formula, symmetry, system, functional, remark, result
Mn12Si3Ge, Pm-3m, -, r2SCAN+rVV10, doubtful: the cell isn't fully relaxed, magnetization M 0.2 μB per atom
alpha-cristobalite GeO2, P4_12_12, "point defect W_Ge, 1 in every 8 substituted", r²SCAN, -, lattice constant a 4.976 angstrom; c 7.380 angstrom; average distance from the impurity site to the 4 nearest atoms 1.914 angstrom; ΔV_atom/V_atom 2.753 %